{"compound": "aqueous conversion of [Sc(C6H4O2)(OH)(H2O)3] (distorted octahedral, singlet, ligand bound by 2 phenolic O) to [Sc(C6H4O2)(OH)(H2O)4] (pentagonal bipyramidal, singlet, ligand bound by 2 phenolic O)", "system": "balanced by liquid water; ligand, in any protonation state: catecholate", "method": "ωB97M-V/SMD//B3LYP-D4 with no outer waters", "remark": "not checked against measurements", "standard Gibbs energy change at 25 °C [kJ/mol]": 14.4}
{"compound": "zinc-blende gallium arsenide", "system": "complex of Ga-site Si and As-site S, charge 0, C3v symmetry, local vibrational mode: the 3rd highest of 3", "method": "r2SCAN meta-GGA", "remark": "may lie within the host's longitudinal optical band", "harmonic wavenumber [cm-1]": 299, "harmonic wavenumber (64-site cell, one k-point) [cm-1]": 302, "harmonic wavenumber (³⁰Si in place of ²⁸Si at the defect's Si) [cm-1]": 295}
{"compound": "sapphire (alumina)", "system": "Al-site Cr, charge -2, spin 5/2, about C3 symmetry, nucleus: Cr with 3 O at 2.01 Å, part of the defect and with the most spin", "method": "DD-PBE0 on HSE06 geometries", "remark": "not checked against measurements", "quadrupole coupling eQVzz/h of ⁵³Cr [MHz]": -34.4}
{"compound": "aluminum", "space_group": "Fm-3m, no. 225", "system": "Ir in solid solution", "method": "optB86b-vdW on r2SCAN geometries", "remark": "the same calculation in r2SCAN missed its lab check on differences between solutes", "equilibrium activation energy of diffusion by vacancies, from its most stable site [eV]": 1.94}
{"compound": "α-AlF3(01-12) at its sixfold site", "system": "reaction Al* + 3 F* + 2 Htfac(g) → Al vacancy + AlF(tfac)2(g) + 2 HF(g) (tfac = trifluoroacetylacetonate) at a top Al atom (originally bonded to 6 F), 1.92 nm² cell", "method": "rev-vdW-DF2//r2SCAN+rVV10", "remark": "r2SCAN+rVV10 missed its lab check on which materials etch", "overall reaction energy per atom removed [eV]": 4.00}
{"compound": "zirconium disulfide", "space_group": "P-3m1, no. 164", "system": "mode I cleavage on (0001), 1T, cut between planes spaced 2.97 Å apart, S on both fracture faces", "method": "r2SCAN+rVV10", "remark": "on a k-mesh that may miss the band edges", "calculated band gap (at a rigid opening of 1.05 Å) [eV]": 1.34, "calculated band gap (at a rigid opening of 1.4 Å) [eV]": 1.37, "calculated band gap (at a rigid opening of 1.9 Å) [eV]": 1.40, "calculated band gap (at a rigid opening of 2.6 Å) [eV]": 1.42, "calculated band gap (at a rigid opening of 3.6 Å) [eV]": 1.42}
{"compound": "amorphous In-Ga-Zn oxide (In:Ga:Zn = 1:2:1)", "system": "Ga atom (bonded to 5 O at 1.90 to 1.99 Å), defect-free, quenched sample 6", "method": "r2SCAN meta-GGA", "remark": "such values missed their lab check; a learned potential made the glass", "quadrupole coupling C_Q of ⁷¹Ga [MHz]": -13.3, "field-gradient asymmetry η": 0.84}
{"compound": "elementary step CH3C(O)2CHC(O)O* + O* → CH3C(O)2CC(O)O* + OH* on Rh(100)", "method": "harmonic transition-state theory on optB88-vdW//rev-vdW-DF2", "remark": "the same calculation in rev-vdW-DF2 missed its lab check on barriers", "log10 of the forward rate constant in s⁻¹ (200 °C, per site at unit coverages)": -4.2, "log10 of the forward rate constant in s⁻¹ (300 °C, per site at unit coverages)": -1.2, "log10 of the forward rate constant in s⁻¹ (400 °C, per site at unit coverages)": 0.9, "log10 of the backward rate constant in s⁻¹ (300 °C, per site at unit coverages)": -0.4}
{"compound": "aqueous [Te(C3H3O4)(OH)3]", "system": "seesaw, singlet, ligand bound by 1 carboxyl O, protonated at carboxyl O; ligand, in any protonation state: malonate", "method": "B3LYP-D4/C-PCM with no outer waters", "O-H bond length of the most positive H [Å]": 0.976, "zero-point energy [kJ/mol]": 278.0, "coordination number of Te": 4}
{"compound": "aqueous cleavage of the Si-Si bond of SiF2-Si on an edge of a ten-atom silicon cage capped with H, as on a (100) face (a cluster model of silicon), by F⁻ with NH4⁺", "system": "with 3 extra water molecules treated explicitly, 1 mol L⁻¹ preassembled etchant, via an associative pathway", "method": "LC-ωPBE-D3(BJ)/SMD//B3LYP-D4", "remark": "this method missed its lab check; in ωB97M-V/SMD it lies below a neighboring minimum, so is no barrier from that side", "Gibbs energy of the third transition state relative to the separated reactants (Si-O forms, 25 °C) [kJ/mol]": 63.5}
{"compound": "Mo(110) with no preadsorbed species", "system": "band of the symmetric Mo-C stretch of CH bonded to two C and two Mo (mixed with the skeletal bend at CH bonded to two C and two Mo; Mo-C stretch of CH bonded to two C and Mo; one mode per cell) at the reacting site before the step C5H5* + H* → CpH (earlier: CpH dissociates at a bond to H), slab model with a cell area of 1.1 nm²", "method": "rev-vdW-DF2", "remark": "not checked against measurements", "infrared intensity (per cell, field normal to the surface) [km/mol]": 0.2}
{"compound": "(101) surface of α-cristobalite SiO2 with 4.9 Q³ silanols per nm²", "system": "reaction O-AlMe2* + H2 → O-AlHMe* + CH4 (co-reactant's ligand exchange; following O-H* + AlMe3 → O-AlMe2* + CH4; the grafted Al is bonded to one O and one OH of the surface), computational cell spanning 1.63 nm^2", "method": "r2SCAN+rVV10", "highest occupied level of the slab (after the step, with any gaseous product gone, relative to vacuum) [eV]": -6.91, "lowest unoccupied level of the slab (after the step, with any gaseous product gone, relative to vacuum) [eV]": -1.56, "change in the cell's outward dipole (after the step, with any gaseous product gone, from the surface before the step) [e Å]": 0.02}
{"compound": "cobalt", "space_group": "P63/mmc, no. 194", "system": "sheared along [1-100] on (0001), cell otherwise free to relax", "method": "GGA-PBEsol", "magnetic moment (per 2-atom cell, at 10.5% shear strain) [μB]": 3.18, "magnetic moment (per 2-atom cell, at 14% shear strain) [μB]": 3.22}
{"compound": "SiO2/4H-SiC(1-100)", "system": "O atom (bonded to 1 H at 1.04 Å and 2 Si at 1.74 to 1.79 Å; bonded to the added H; 0.4 Å into the amorphous SiO2 from the interface) at interstitial H (charge +1; 1.3 Å into the amorphous SiO2 from the interface) in a stack", "method": "r2SCAN ΔSCF on HSE06 geometries", "remark": "atoms' shifts narrowly missed their lab check; one small model of the interface", "core-level O 1s binding-energy shift (relative to the mean line inside the amorphous SiO2 without the defect) [eV]": 2.20}
{"compound": "Ge3≡Ge• center with its central Ge replaced by B near the interface between Al2O3 and Ge(001)", "system": "0.5 Å deep in Ge, interface 2, bottom Ge(001)/Al2O3 interface", "method": "HISS", "remark": "one site in one model; shallow levels aren't counted", "stable charge with the Fermi level at the VBM of Ge [e]": 0.00, "stable charge with the Fermi level at the CBM of Ge [e]": -1}
{"compound": "AlMo3", "space_group": "Pm-3n, no. 223", "system": "Mo-site Bi", "method": "optB86b-vdW on r2SCAN geometries", "remark": "not checked against measurements", "solution energy (against bulk Bi and bulk Mo) [eV]": 3.99}